Crystal  Space group  Functional  Result
HgIn4P4S  R3m  r2SCAN+rVV10  r.m.s. amplitude of thermal vibration of S along the c-axis at T = 298 K 0.109 angstrom; rms displacement of S perpendicular to c at 298 K 0.128 angstrom
Ag₂MnGeTe₄  I4̄2m, no. 121  r2SCAN+rVV10  r.m.s. amplitude of thermal vibration of Ag along the c-axis at T = 298 K 0.187 angstrom; rms displacement of Ag perpendicular to c at 298 K 0.195 angstrom; r.m.s. amplitude of thermal vibration of Mn along the c-axis at T = 298 K 0.166 angstrom; rms displacement of Mn perpendicular to c at 298 K 0.142 angstrom; r.m.s. amplitude of thermal vibration of Ge along the c-axis at T = 298 K 0.119 angstrom; rms displacement of Ge perpendicular to c at 298 K 0.123 angstrom
SrCrAsO₆  P312, no. 149  r2SCAN+U  r.m.s. amplitude of thermal vibration of O along the c-axis at T = 298 K 0.091 angstrom; rms displacement of O perpendicular to c at 298 K 0.086 angstrom
ZnBeSe₂  Cm, no. 8  DFT (r2SCAN)  u_rms(Se) along a at 298 K 0.084 angstrom; root-mean-square displacement of selenium atoms along b at 298 K 0.086 angstrom; r.m.s. amplitude of thermal vibration of Se along the c-axis at T = 298 K 0.084 angstrom
CuGaBrCl₃  P1, no. 1  r2SCAN+rVV10  u_rms(Br) along a at 298 K 0.165 angstrom; root-mean-square displacement of bromine atoms along b at 298 K 0.143 angstrom; r.m.s. amplitude of thermal vibration of Br along the c-axis at T = 298 K 0.175 angstrom; u_rms(Cl) along a at 298 K 0.157 angstrom; root-mean-square displacement of chlorine atoms along b at 298 K 0.159 angstrom; r.m.s. amplitude of thermal vibration of Cl along the c-axis at T = 298 K 0.149 angstrom
Ag₂AlBS₄  I4̄, no. 82  DFT (r2SCAN)  r.m.s. amplitude of thermal vibration of S along the c-axis at T = 298 K 0.109 angstrom; rms displacement of S perpendicular to c at 298 K 0.095 angstrom
PbAlIO₆  P312, no. 149  DFT (r2SCAN)  r.m.s. amplitude of thermal vibration of O along the c-axis at T = 298 K 0.092 angstrom; rms displacement of O perpendicular to c at 298 K 0.081 angstrom
Co(BF4)F  C2/c  r2SCAN+U  u_rms(F) along a at 298 K 0.144 angstrom; root-mean-square displacement of fluorine atoms along b at 298 K 0.165 angstrom; r.m.s. amplitude of thermal vibration of F along the c-axis at T = 298 K 0.157 angstrom